Zr2B (R-3m, no. 166) / G₀W₀@r2SCAN / excited-electron lifetime at 2 eV from one-shot GW 4.4 fs / electron inelastic mean free path λ at 2 eV in the G0W0 approximation 1.6 nm / electron inelastic mean free path λ at 5 eV in the G0W0 approximation 0.5 nm / quasihole lifetime at 2 eV from one-shot GW 3.4 fs / hole IMFP at 2 eV (G0W0) 1.1 nm